DFT results

1. CeTi14Sn4TcO40 (P-1): r2SCAN formation enthalpy -2.92 eV/atom
2. orthorhombic Ga$_3$Sb$_2$As (Cmc2$_1$): r2SCAN+rVV10 ρ$_{calc}$ 5.54 g/cm3, signed distance to the hull of all other phases (positive above) 23 meV atom⁻¹, cohesive energy of the solid 3.21 eV/atom
3. tetragonal SrCN$_2$ (I4/mcm): HSEsol net magnetization 0.00 μ_B/atom
4. trigonal BiIn$_2$Te$_3$ (P$\bar{3}$m1): r2SCAN+rVV10 theoretical E$_g$ 0.00 eV
5. monoclinic Ca$_2$P$_2$O$_7$ (C2/c): r2SCAN+rVV10 shear modulus μ 42 GPa, elastic modulus 108 GPa
6. tetragonal Hf$_5$Te$_4$ (I4/m): r2SCAN shear modulus μ 38 GPa, elastic modulus 98 GPa
7. BaGaThN3 (C2/c): r2SCAN+rVV10 shear modulus μ 58 GPa, elastic modulus 149 GPa
8. orthorhombic CuHgBe$_2$GaTe$_5$ (C222$_1$): r2SCAN+rVV10 V/N 26.6 Å³ per atom